According to ωB97M(2)//PBE0-D3(BJ), the gas-phase reaction Ti(OtBu)4 + H2S → Ti(OtBu)3(SH) + tBuOH (remark: not checked against measurements; the saddle lies below the separated products; the barrier from the reactants' complex may be much higher) has an enthalpy of activation at 298 K (one step, relative to separated reactants) of 32.6 kJ mol⁻¹.

At the r2SCAN-D4//ωB97X-D3(BJ) level, gaseous SnFI (name: fluoroiodotin) (remark: not checked against measurements) shows a vertical ionization energy of 9.47 eV, an IP_ad of 9.21 eV and an electron affinity E(optimized neutral) − E(optimized anion) of 1.61 eV.

According to r2SCAN+rVV10, antipolar orthorhombic (Pbca) Hf0.5Zr0.5O2 with Y on 6.25% of the cation sites and compensating vacancies on 1.56% of the O sites (clamped to the polar phase's (001) plane at -2% biaxial strain, in its own lowest orientation, one quasi-random Hf15Zr15Y2O63 cell) (remark: not checked against measurements) has a calculated band gap (counting any defect levels) of 3.95 eV.

At the r2SCAN+rVV10 level, H2O2 adsorbed on Si0.5Ge0.5(100)-(2×1), with one Cl on each dimer atom (coverage 0.82 per nm², reacted: split into 2 × OH (on Si), 1 O-O bond opened) (remark: not checked against measurements; one random arrangement of the alloy; other products may be lower) shows a ΔE_ads, reactive, from the gas phase (exothermic < 0) of -4.40 eV.

According to LC-ωPBE-D3(BJ)/SMD//B3LYP-D4 with no outer waters, the aqueous conversion of [Fe(CN)3(H2O)3]⁻ (octahedral, quintet, ligand bound by 3 C) to [Fe(CN)3(H2O)2]⁻ (trigonal bipyramidal, quintet, ligand bound by 3 C) (balanced by liquid water; ligand, in any protonation state: cyanide) (remark: not checked against measurements; a species may have a lower form) has a standard ΔG at 25 °C of -15.1 kJ mol⁻¹.

At the harmonic transition-state theory on r2SCAN+rVV10//rev-vdW-DF2 level, the splitting of surface-bound MoO(NH₃)Cl₄ into surface-bound MoO(NH₃)Cl₃ and one chlorine adatom on the (001) face of beta-Mo₂N terminated by molybdenum and nitrogen (remark: the same calculation in rev-vdW-DF2 missed its lab check on barriers) shows a log10 of the forward rate coefficient in s⁻¹ at 200 °C of 8.2, a log10 of the forward rate coefficient in s⁻¹ at 300 °C of 8.8, a log10 of the forward rate coefficient in s⁻¹ at 400 °C of 9.3 and a lg(k_rev/s⁻¹) at 300 °C, site-normalised, unit coverages of -12.9.

At the r2SCAN+rVV10 level, a surface O atom (bonded to Ti and 4 Sr; 1.6 Å below the surface's top heavy atom; one of 4 alike) of hydroxylated tetragonal SrTiO3(001), SrO-ended, with 3.3 OH that bridge two Sr and 3.3 lattice OH per nm² (remark: the real surface's full reconstruction is left out; the surface is metastable, as it has a lower form) shows a bond length d(O-Ti) of 1.85 angstrom, a minimum O–Sr bond length of 2.55 angstrom and a d_max(O–Sr) of 2.83 angstrom.

According to DD-r2SCAN + one-dimensional multiphonon theory with HSE06 coupling, a substitutional Ag impurity at the Zn site (Ag_Zn) in ZnO (net spin 1 μB at charge 0 and 0 μB at charge -1) (remark: depends on where the coupling is taken; such values missed their lab check badly, and real capture can be far faster) has an electron capture cross section by direct multiphonon emission at 300 K for the defect in charge state 0 of 6.6e-19 cm².

According to HSE06 ΔSCF on r2SCAN geometries, an O atom (neighbours Ga at 1.85 Å (which has 4 O), Zn at 2.10 Å (4 O), Zn at 2.14 Å (5 O), In at 2.22 Å (4 O); 2.32 Å from the defect) at an O vacancy (charge 0; the missing O was bonded to 2 In, 1 Ga and 1 Zn; nearest metals In at 2.0 Å, In at 2.1 Å, Ga at 2.4 Å, Zn at 2.4 Å and In at 3.2 Å) in InGaZnO₄ (amorphous) (remark: not checked against measurements; a learned potential made the glass) has an O 1s binding energy relative to the average for oxygen in the defect-free film of 0.01 eV.

According to transition-state theory on optB88-vdW//r2SCAN+rVV10, MoO2Cl2 adsorbed on bare cubic TaN(100), distorted (1.54 nm² cell, gas at 10 Pa) (remark: not checked against measurements; its electronic state is in doubt; the ideal slab's distortion is peculiar to this cell) has a log10(θ) at adsorption-desorption equilibrium for the intact molecule, 250 °C, reactions ignored of 0.0.

At the r2SCAN + T-matrix and Boltzmann transport level, a substitutional B impurity at the In site (B_In) in bixbyite In₂O₃ (space group Ia3̄) (C2-symmetric In site, neutral, B relaxed off the site, like an interstitial beside a vacancy, 1e20 defects/cm³) (remark: this method missed its lab check) shows a mode-averaged phonon scattering rate at 0.5 THz due solely to defect-induced mass disorder of 0.012 ns⁻¹, a mode-averaged phonon scattering rate at 1 THz due solely to defect-induced mass disorder of 0.18 ns⁻¹, a mode-averaged phonon scattering rate at 1.5 THz due solely to defect-induced mass disorder of 0.85 ns⁻¹, a mode-averaged phonon scattering rate at 2 THz due solely to defect-induced mass disorder of 2.5 ns⁻¹, a mode-averaged phonon scattering rate at 3 THz due solely to defect-induced mass disorder of 11 ns⁻¹ and a mode-averaged phonon scattering rate at 4 THz due solely to defect-induced mass disorder of 35 ns⁻¹.

At the transition-state theory on rev-vdW-DF2//r2SCAN+rVV10 level, Ge2H6 adsorbed on NH₂/NH-terminated amorphous Si₃N₄ (4.3 NH₂/nm², 4.3 NH/nm²) (1.16 nm² cell, gas at 10 Pa) (remark: not checked against measurements; one patch of a glass that a learned potential made; the slab has a lower form) shows a log10(θ) at adsorption-desorption equilibrium for the intact molecule, 250 °C, reactions ignored of -8.8.

According to rev-vdW-DF2, an AlBr₃ adsorbate on γ-phase TiAl(110) with Al termination (remark: this method missed its lab check on binding energies) has a ΔG of adsorption at 200 °C and a pressure of 10 Pa, harmonic adsorbate model of -0.82 eV, a ΔG of adsorption at 300 °C and a pressure of 10 Pa, harmonic adsorbate model of -0.56 eV and a ΔG of adsorption at 400 °C and a pressure of 10 Pa, harmonic adsorbate model of -0.31 eV.

At the r2SCAN on r2SCAN+rVV10 geometries level, a Si atom (in C3H9Si; bonded to 3 C, and to O of the surface) of reacted SiMe3Cl (split into C3H9Si (on O) and Cl (with no bond to the surface)) on a-Al₂O₃ functionalized with OH at 7.2 groups/nm² (coverage 0.90 per nm²) (remark: one small patch, and a learned potential made the glass; the surface is metastable, as it has a lower form; other products may be lower) shows a Bader effective charge of silicon in the ground state of 2.92 e, a q_Bader(Si) with the core hole (hole charge included) of 2.23 e and a core-hole-induced increase in the adsorbate's Bader electron count (overestimates CT) of 0.21.

At the r²SCAN level, a substitutional Hg impurity at the Zr site (Hg_Zr) in monoclinic ZrO₂ (net spin 1 μB at charge -1 and 0 μB at charge -2) (remark: one charge is never the lowest (negative U); the host also self-traps holes; from an extrapolated curve; such barriers missed their lab check, and real ones can be far lower) shows a ΔEb for hole capture, q = -2 (classical, from potential energy curves along the configuration coordinate) of 0.03 eV.

At the DD-r2SCAN level, a substitutional Al impurity at the Hf site (Al_Hf) in monoclinic HfO₂ (net spin 1 μB at charge 0 and 0 μB at charge -1) (remark: the same atoms are lower as another defect; such values missed their lab check) shows a vertical PL energy, conduction band electron captured by the defect at q = 0 of 3.70 eV.

At the CCSD(T)//ωB97X-D3(BJ) level, SiH(NH₂) → SiH + NH₂ (gas phase) (remark: not checked against measurements) shows a BDE(0 K) of 4.50 eV.

At the PBEsol on r2SCAN+rVV10 geometries level, the 180° DW on (112̄0) in wurtzite-type Al₀.₉₅₈B₀.₀₄₂N (the armchair inversion boundary, one random arrangement of 240 sites) (remark: not checked against measurements) shows a domain wall energy of 304 mJ/m² and an average domain wall migration barrier per unit area for a one-step advance of a flat wall of 259 mJ/m².

At the scalar-relativistic CCSD(T) level, an isolated neutral Na–Ru atom pair (lowest electronic state found, relative to the separate atoms) (remark: not checked against measurements) shows an interaction energy at a separation of 0.25 Å of 5556.7 eV, an interaction energy at a separation of 0.3 Å of 3618.5 eV, an interaction energy at a separation of 0.35 Å of 2485.6 eV, an interaction energy at a separation of 0.4 Å of 1783.2 eV, an interaction energy at a separation of 0.45 Å of 1306.6 eV and an interaction energy at a separation of 0.5 Å of 954.7 eV.

At the RPBE + defect scattering theory level, interstitial O (Oᵢ) in Zr₂Si (space group I4/mcm) (remark: not checked against measurements) shows a Tr(Δρ0)/(3c) (c → 0) of 31.6 μΩ cm per at.%.

According to ωB97M-V/SMD//B3LYP-D4, the attack of NH₃(aq) that breaks the Si–N bond of Si(NH₂)₂F-NHSiH₃ (a cluster representing silicon nitride) (3 further explicit waters, etchant at 1 mol/L, associative path) (remark: this method missed its lab check; the vibrations don't confirm a saddle) has a G_rel of the Si–O bond-forming, H-transfer transition state TS1 (25 °C, zero at separated reactants) of 47.3 kJ mol⁻¹.

At the B2GP-PLYP-D3(BJ)//ωB97X-D3(BJ) level, gaseous Ge(OH)(acac) (name: (acetylacetonato)(hydroxo)germanium) (remark: not checked against measurements) shows a vertical ionization energy of 8.81 eV, an IP_ad of 7.97 eV, a vertical electron affinity EA_v of -0.01 eV, an electron affinity E(optimized neutral) − E(optimized anion) of 0.56 eV and a vertical detachment energy (VDE) of the anion of 0.97 eV.

According to B2GP-PLYP-D3(BJ)//ωB97X-D3(BJ), gaseous Ir(OH) (name: hydroxoiridium) (remark: not checked against measurements) has an IP_ad of 8.73 eV.

At the transition-state theory on optB88-vdW//r2SCAN+rVV10 level, the reaction F* + HfCl4 → Cl* + HfFCl3 on fluorine-terminated TiN(111) with fluorine on every site that the next nitrogen layer would occupy (0.93 nm² cell, gas at 10 Pa) (remark: r2SCAN+rVV10 missed its lab check on sticking probabilities) shows an Arrhenius parameter Ea for the rate constant from the adsorbed state at 250 °C of 1.12 eV, a lg(k/s⁻¹) for the reaction starting from the adsorbed state, 250 °C of 1.0, a decadic logarithm of the reverse reaction rate constant, k in s⁻¹, at 250 °C of -0.7 and a log10 of the reactive sticking coefficient at 250 °C of -11.2.

At the RPBE//rev-vdW-DF2 level, Zn(C₂H₅)_ads + H_ads → Zn_ads + C₂H₆_ads on the (111) surface of iridium shows an E_act vs. separately adsorbed reactants of 1.22 eV.

At the ωB97M-V//ωB97X-D3(BJ) level, gaseous NHMe (name: methylaminyl radical) shows a proportion of N 2p character in the extra electron's orbital in the optimised anion structure of 86 %, a proportion of H 1s character in the extra electron's orbital in the optimised anion structure of 11 % and an RMS radius of the excess-electron orbital in the relaxed anion of 1.4 angstrom.

At the HSE06+rVV10 on r2SCAN+rVV10 geometries level, one Pb atom on free-standing pristine monolayer GaSe (remark: not checked against measurements; the top is a crossing of two electronic states) shows a barrier to cross the sheet from its landing position of 1.68 eV.

According to ωB97M-V/C-PCM//B3LYP-D4, the aqueous GeH(GeH₃)₂-H + OH⁻ reaction (Ge–H scission in a cluster model of Ge) (4 further explicit waters, etchant at 1 mol/L, direct path with no adduct) (remark: this method missed its lab check; no saddle was found, so a constrained structure stands in for it) has a relative Gibbs free energy of TS1 (Ge-O bond making, Ge-H bond breaking, 25 °C, separated reactants = 0) of 125.2 kJ mol⁻¹.

According to r2SCAN+rVV10//rev-vdW-DF2, CH₃CH(CH₃)NCHCNCH(CH₃)CH₃ surface species on a CoSi₂(111) slab with silicon termination (remark: the same calculation in rev-vdW-DF2 missed its lab check) has a formation energy taking CH₄(g), NH₃(g) and H₂(g) as reference states of 6.67 eV.

According to optB88-vdW//rev-vdW-DF2, the reaction star-C4* → CCC* + C* on Si-terminated MnP-type RhSi(011) (axes b < a < c) (star-C4: three bare carbon atoms around a fourth) (remark: not checked against measurements) has a reaction energy with each species adsorbed separately of -0.40 eV.

At the r2SCAN+rVV10 level, a single Ir adatom at a close-packed step of fcc Co(100) (remark: this method missed its lab check on metal adatoms; the adatom is metastable, as it's lower once it enters or rearranges the surface) shows an atomic adsorption energy at the ascending step edge, relative to the free atom (negative if bound) of -6.785 eV.

According to harmonic transition-state theory on RPBE//rev-vdW-DF2, cyclo[CH(SiH₃)CHCHCHCH](ads) → cyclo[CH(SiH₂)CHCHCHCH](ads) + H(ads) on the Ni-terminated (100) surface of δ-Ni₂Si, indexed with b < a < c (remark: it probably has a faster way to split) has a log10 of the forward rate coefficient in s⁻¹ at 200 °C of 13.0, a log10 of the forward rate coefficient in s⁻¹ at 300 °C of 13.0, a log10 of the forward rate coefficient in s⁻¹ at 400 °C of 13.1, a lg(k_rev/s⁻¹) at 300 °C, site-normalised, unit coverages of 11.7 and a log10 of the reactive sticking coefficient at 300 °C of 0.0.